DFT results

[rev-vdW-DF2 on r²SCAN+rVV10 geometries] Zn2SiO4 with an amorphous structure, reaction Si-O + HF → Si-F + H-O of one molecule with one Si-O bond, mean over 3 typical bonds (remark: the same calculation in r2SCAN+rVV10 missed its lab check on reaction energies; a learned potential made the glass; the search is unsure in glasses with a metal; many such bonds gave no path; at some sites the attacked bond doesn't fully break): reaction energy relative to the gas-phase molecule and the pristine glass (negative = exothermic) = 0.04 eV
[DFT (r2SCAN)] wurtzite GaN (No. 186), pair made of a phosphorus dopant on a nitrogen site and a fluorine dopant on a nitrogen site, charge +2, atom: P with 4 Ga at 2.18 to 2.23 Å, part of the defect: P Bader charge q (ground state) = -1.01 e
[harmonic transition-state theory on rev-vdW-DF2] WO(OH)Cl2* dissociation into WOCl2* and OH* on W(110) (remark: this method missed its lab check on barriers; further bonds break past the saddle): log10 of the forward rate constant in s⁻¹ at 200 °C = 4.9, log10 of the forward rate constant in s⁻¹ at 300 °C = 6.1, log10 of the forward rate constant in s⁻¹ at 400 °C = 7.0, 300 °C reverse rate constant per site at unit coverages, log10(k/s⁻¹) = 5.5
[DFT (r2SCAN)] vacant O site in amorphous Ga–Zn oxide (Ga:Zn = 1:2), 156-atom sample no. 3, Fermi level at the conduction band minimum, against ½O2 (remark: a learned potential made the glass; not checked against measurements): lowest defect formation energy over all sites, charge state +2 = 3.08 eV, lowest defect formation energy over all sites, charge state 0 = 2.83 eV
[ωB97X-D3(BJ)] gaseous LaCl3(NHMe2)⁻, doublet, anion of: trichloro(dimethylamine)lanthanum: shortest La–Cl bond length (central atom to ligand) = 2.688 Å, largest La–Cl separation between centre and ligand = 2.757 Å, r(La-N) = 2.707 Å, smallest Cl–La–Cl bond angle = 107 deg, ∠(Cl–La–Cl)_max = 144 deg, smallest angle subtended at lanthanum by its chlorine and nitrogen neighbours = 70 deg
[ωB97X-V] gas-phase reaction MoO2Br2 + Si(NH2)4 → MoO(OSi(NH2)3)(NH2)Br2, second reactant: a molecular model of an amino group; surface modeled: silicon nitride (remark: the new group bends back onto the metal, which a surface may not allow): q(Mo) (Hirshfeld, product) = 0.85 e, q(Si) (Hirshfeld, product) = 0.49 e
[transition-state theory on r²SCAN+rVV10] individual Ag adatom on the Ru(0001) slab with all fcc sites occupied by H atoms (remark: this method missed its lab check on barriers): surface-diffusion hop rate per path, lowest-barrier direction, 25 °C = 1.4e+08 s⁻¹, surface-diffusion hop rate per path, lowest-barrier direction, 100 °C = 9e+08 s⁻¹, surface-diffusion hop rate per path, lowest-barrier direction, 250 °C = 7.2e+09 s⁻¹, surface-diffusion hop rate per path, lowest-barrier direction, 400 °C = 2.3e+10 s⁻¹
[hybrid DFT (HSE06)] diamond cubic Si (No. 227), pair made of a lattice vacancy and a selenium substitutional, charge -1, spin 1/2, about Cs symmetry, nucleus: Si with 4 Si at 2.36 to 2.38 Å, 6.22 Å from the atom with the most spin, mean of 2 alike (remark: sensitive to the k-mesh; rough, as it's sensitive to the k-mesh; the isotropic part lacks core polarization): eigenvalue of A(²⁹Si) closest to zero = -11.7 MHz, ²⁹Si principal hyperfine coupling constant (intermediate in magnitude) = -12.0 MHz, ²⁹Si principal hyperfine coupling constant of largest magnitude = -17.5 MHz
[ωB97X-D3(BJ)] gaseous ZnH(SiH3)⁻, doublet, anion of: hydrido(silyl)zinc: Hirshfeld charge q(Zn) = -0.20 e, Hirshfeld charge on the terminal H atom bonded to the central Zn = -0.27 e, total charge of the silyl moiety in the Hirshfeld scheme = -0.54 e, Hirshfeld spin density on Zn = 0.70, Hirshfeld Nα − Nβ for the terminal H on the central Zn = 0.06, Hirshfeld ρ_spin(SiH₃) = 0.24
[DFT (r2SCAN)] amorphous Ti38B25N37, without spin, neighbours within 0.45 Å of the summed covalent radii (remark: a learned potential made the glass): mean B-B distance = 1.76 Å, mean B–N bond distance = 1.48 Å, mean B–Ti bond distance = 2.45 Å, mean N–Ti bond distance = 2.12 Å, mean Ti-Ti distance = 3.10 Å
[DFT (r2SCAN)] non-crystalline In–Ga–Zn oxide with [In]:[Ga]:[Zn] = 5:1:3, In atom (neighbours O at 2.14, 2.18, 2.18, 2.20 and 2.20 Å; nearest metal In at 3.26 Å; 4.83 Å from the defect) at an O vacancy (charge +1; the missing O was bonded to 2 In, 1 Ga and 1 Zn; nearest metals Ga at 2.1 Å, In at 2.2 Å, In at 2.5 Å, Zn at 2.5 Å and In at 3.5 Å) (remark: not checked against measurements; a learned potential made the glass; the structure isn't a minimum in HSE06; it may ionize in a larger cell; this method's Ga and In couplings were 30 to 70% too small in two measured radicals; the isotropic part lacks core polarization; this form is never the stable one in HSE06): A_iso(¹¹⁵In) = 145 MHz, principal value of A(¹¹⁵In) with the smallest magnitude = 143 MHz, A_mid(¹¹⁵In) (hyperfine principal value of intermediate magnitude) = 143 MHz, ¹¹⁵In A-tensor principal value (largest by absolute value) = 148 MHz
[ωB97M-V//r²SCAN+rVV10] Cl-covered monoclinic HfO2(-111), 9.2 Cl atoms/nm², reaction Hf* + N2H4(g) → Hf(N2H4)* at a top Hf atom (originally bonded to 4 O and 3 Cl), 1.31 nm² cell (remark: not checked against measurements; includes the strain of a crowded layer; may include a rearrangement of the surface): reaction energy of the ligand uptake step = -1.77 eV
[transition-state theory on optB88-vdW//r²SCAN+rVV10] amorphous SiO2 with 4.1 OH per nm², reaction APTES → SiC9H23NO3(H)* (in which the surface's O-H bond parts, with what it took from the surface in brackets; APTES = (3-aminopropyl)triethoxysilane), 1.45 nm² cell, gas at 10 Pa (remark: r2SCAN+rVV10 missed its lab check on sticking probabilities; no saddle was found; one patch of a glass that a learned potential made; the slab has a lower form): log₁₀ of the forward reaction rate per surface site (s⁻¹) at 250 °C, back reaction ignored = 4.2
[r²SCAN-D4//ωB97X-D3(BJ)] the gas-phase ion-pair formation e⁻ + InCl2(NSi2H6) → InCl2⁻ + NSi2H6⁺ (rearranged) + e⁻ (remark: not checked against measurements): thermodynamic threshold energy at 0 K = 5.74 eV
[r²SCAN + Boltzmann transport with a constant mean free path] Ti4P3 (I-43d), r2SCAN structure (remark: this method missed its lab check): initial slope dρ_H/dB of the ordinary Hall resistivity at 295 K (negative if electron-like) = -3.48 ×10⁻¹⁰ m³/C
[r²SCAN+rVV10] otherwise hydrogen-terminated Ge(110) surface, band of the antisymmetric deformation of SiH3 bonded to Ge (2 modes per cell) at the reacting site before the step SiH3* → SiH* + H2(g) (at two bonded surface atoms (Ge-SiH3 and Ge-H)), 1.4 nm² cell (remark: not checked against measurements; this method's intensities are noisy on Si and Ge, and weak ones by twofold or more): IR intensity per cell with the field normal to the surface = 5.2 km/mol
[DFT (r2SCAN)] amorphous InGaO_x (In/Ga = 1/1), O atom (bonded to 2 In and 1 Ga; 3.27 Å from the defect) at interstitial H (charge +1; as a hydroxyl; nearest metals In at 2.7 Å, In at 2.7 Å, In at 2.9 Å, Ga at 2.9 Å and In at 3.0 Å) (remark: not checked against measurements; a learned potential made the glass; without the cell's charged background, about 0.2 eV higher per unit of positive charge; with the core hole its sign may differ): O 1s binding energy shift in the initial-state approximation, relative to the O mean in the pristine film = -0.17 eV, initial-state ΔBE(O 1s) vs. the same atom without the defect = 0.18 eV
[DFT (LDA)] (Ca, Si)-codoped w-GaN with Ca on 16.7% and Si on 16.7% of cation sites, (0001) film at -2% biaxial strain, one quasi-random Ga32Ca8Si8N48 cell, single domain (remark: the same calculation in r2SCAN+rVV10 missed its lab check; functionals disagree widely): d33,f along the film normal = 1.64 pm/V
[HSE06 on r²SCAN geometries] low-density amorphous InGaZnO4 (5.53 g/cm³), H atom (neighbours In at 1.84 Å (which has 5 O), In at 2.30 Å (5 O); nearest O at 2.63 and 2.67 Å) at interstitial H (charge -1; as H on metal; nearest metals In at 1.8 Å, In at 2.3 Å, Ga at 3.2 Å, Zn at 3.5 Å and Ga at 3.5 Å) (remark: such values missed their lab check, which had only other elements; a learned potential made the glass; usually not the lowest form at this charge): ²H quadrupole coupling constant C_Q = 0.040 MHz, asymmetry parameter η of the electric field gradient tensor = 0.38
[DFT (r2SCAN)] 4H-SiC (No. 186), pair made of a native carbon interstitial and a scandium dopant on a silicon site, 4H polytype, charge -1, Cs symmetry: d(C–C) at the defect = 1.352 Å, net μ_spin = 0 Bohr magnetons
[HSE06 on r²SCAN geometries] non-crystalline In–Ga–Zn oxide with [In]:[Ga]:[Zn] = 10:1:1, O atom (bonded to 4 In; 3.27 Å from the defect) at interstitial H (charge -1; as a hydroxyl; nearest metals In at 2.6 Å, In at 2.6 Å, In at 2.6 Å, In at 2.7 Å and In at 3.4 Å) (remark: such values missed their lab check; a learned potential made the glass; it may ionize in a larger cell; metals trap two of the electrons, and in HSE06 such forms are almost never as stable as charge +1; the sign means little, as η is near 1): C_Q(¹⁷O) = 2.63 MHz
[CCSD(T)//PBE0-D3(BJ)] gas-phase reaction ScBr3 → ScBr2 + Br (remark: not checked against measurements; the program warned about an electronic state): bond strength as the dissociation enthalpy at T = 298 K = 453.0 kJ/mol
[DFT (r2SCAN)] amorphous InZnO_x (In/Zn = 1/1), O atom (bonded to 3 In and 1 Zn; 3.58 Å from the defect) at interstitial H (charge +1; as a hydroxyl; nearest metals Zn at 2.5 Å, Zn at 2.6 Å, Zn at 2.6 Å, Zn at 2.7 Å and Zn at 2.7 Å) (remark: such values missed their lab check; a learned potential made the glass; the structure isn't a minimum in HSE06; includes a lasting rearrangement of the glass): C_Q(¹⁷O) = 1.63 MHz, asymmetry parameter η of the electric field gradient tensor = 0.65
[r²SCAN-D4/SMD//B3LYP-D4 with 12 explicit outer waters] ionization of [Mn(NH3)(H2O)5]²⁺ in water to H⁺ and the conjugate base [Mn(NH3)(OH)(H2O)4]⁺ (remark: the same calculation in ωB97M-V/SMD missed its lab check; the method's mean absolute error on like measurements is 2.6 log units): pKa (25 °C) = 6.7
[HSE06-D3(BJ)//r²SCAN+rVV10] H-passivated InP(001) with a 2×2 reconstruction, reaction Zn(CH3)2(g) + H* → ZnCH3* + CH4(g) (exchange with a surface group; the molecule's C atom bonds to the surface group's H atom, and the rest of the molecule stays on the surface) at a surface P atom, one H on each dimer, 1.39 nm² cell (remark: not checked against measurements): activation energy from the adsorbed state = 1.13 eV, transition state energy with respect to the isolated reactants = 0.43 eV, reverse barrier from the adsorbed products = 1.94 eV, overall energy barrier including desorption (largest rise from any state to a later one) = 1.13 eV
[a mean-field microkinetic model on optB88-vdW//rev-vdW-DF2 (worse than guessing on published processes)] thermal ALD of CuAl2 on Al-terminated θ-CuAl2(001) from [CuCl]3, then Al(CH3)3, then H2, doses: 10 Pa for 2 s then 100 Pa for 10 s then 100 Pa for 10 s, with 5 s purges (remark: this model missed its lab check; growth from the precursor alone may be false; saturation is unsure, as dense layers rebuild the surface; self-limited growth, off the film's composition): net number of Al atoms deposited per unit area per cycle at 100 °C = 0.00 atoms/nm², net number of Cu atoms deposited per unit area per cycle at 100 °C = 0.34 atoms/nm²
[DFT (r2SCAN)] NiAs-type IrSn (P63/mmc) (remark: not checked against measurements): electron-phonon mass enhancement parameter λ = 0.355, transport electron-phonon coupling constant λtr along a = 0.341, transport EPC constant λtr (c axis) = 0.421, ωln (log-averaged phonon frequency) = 9.68 meV
[DFT (r2SCAN)] zinc blende AlN with Ca on 25% of the cation sites and Ti on 25% of the cation sites, stress-free, one quasi-random Al24Ca12Ti12N48 cell (remark: not checked against measurements): energy difference from the wurtzite phase, E − E_wurtzite = 153.4 meV per formula unit
[DFT (r2SCAN)] one N atom replacing one O atom in a-Ga2O3, at an O site originally bonded to Ga at 1.83 Å, Ga at 1.90 Å, Ga at 1.93 Å (remark: a learned potential made the glass; not checked against measurements, and a related check on crystals missed; a single hole may be bound too weakly; one site in one model): donor ionization energy (+1/0) = 1.65 eV, (0/-1) acceptor level below the conduction band = 1.02 eV, (+1/0) donor level above the valence band = 0.65 eV, acceptor ionization energy (0/-1) = 1.27 eV
[ωB97M-V//ωB97X-D3(BJ)] gaseous GeCl4(PMe3), name: tetrachloro(trimethylphosphine)germanium: Cl 3p character of the excess-electron orbital in the relaxed anion = 41 %, Ge 4s character of the excess-electron orbital in the relaxed anion = 32 %, P 3p character of the excess-electron orbital in the relaxed anion = 8 %, Ge 4p character of the excess-electron orbital in the relaxed anion = 7 %, r.m.s. radius of the attached electron's orbital in the geometry-optimised anion = 2.4 Å
[B2GP-PLYP-D3(BJ)//ωB97X-D3(BJ)] gaseous CoOBr2, name: dibromooxocobalt (remark: not checked against measurements; the double hybrid and the other functionals disagree): electron affinity E(optimized neutral) − E(optimized anion) = 5.39 eV
[harmonic transition-state theory on optB88-vdW//rev-vdW-DF2] the reaction SiH2SiH2* → 2 SiH2* on Ni-terminated δ-Ni2Si(100) (axes b < a < c) (remark: the same calculation in rev-vdW-DF2 missed its lab check on barriers): log10 of the forward rate constant in s⁻¹ at 200 °C = 7.0, log10 of the forward rate constant in s⁻¹ at 300 °C = 8.0, log10 of the forward rate constant in s⁻¹ at 400 °C = 8.8, 300 °C reverse rate constant per site at unit coverages, log10(k/s⁻¹) = 9.2